r²SCAN predicts that orthorhombic La2Ag2In3 in Cmcm has a states at the Fermi level per eV per atom of its element (La 5d) of 1.18, a states at the Fermi level per eV per atom of its element (La 4f) of 0.11, a states at the Fermi level per eV per atom of its element (Ag 4d) of 0.12, a states at the Fermi level per eV per atom of its element (In 5s) of 0.033 and a states at the Fermi level per eV per atom of its element (In 5p) of 0.95.
r²SCAN gives rhombohedral La6RuIr2Au in R3 a states at the Fermi level per eV per atom of its element (La 5d) of 0.67, a states at the Fermi level per eV per atom of its element (La 4f) of 0.069, a states at the Fermi level per eV per atom of its element (Ru 4d) of 0.23, a states at the Fermi level per eV per atom of its element (Ir 5d) of 0.14 and a states at the Fermi level per eV per atom of its element (Au 5d) of 0.049.